We ran PET-OMat-S (machine-learned potential) on RbLi2BaSe4 in I4mm and found that its bulk modulus is 30 GPa.